Calculations on an O atom (bonded to 1 Ga and 3 Zn; 2.89 Å from the defect) at an O vacancy holding one H (charge -1; as H on metal; the missing O was bonded to 1 Ga and 2 Zn; nearest metals Ga at 1.8 Å, Zn at 2.0 Å, Zn at 2.7 Å, Ga at 3.0 Å and Ga at 3.3 Å) in a-InGaZnO₄ cooled at a rate of 3 × 10¹² K/s with DFT (r2SCAN) (remark: such values missed their lab check; a learned potential made the glass; metals trap two of the electrons, and in HSE06 such forms are almost never as stable as charge +1; includes a lasting rearrangement of the glass) yield an oxygen-17 quadrupolar coupling C_Q of 2.35 MHz and a quadrupolar asymmetry parameter η_Q of 0.87.